r²SCAN+rVV10 run on K2MnI5 (I4mm) finished: formation energy from the elements = -1.34 eV atom⁻¹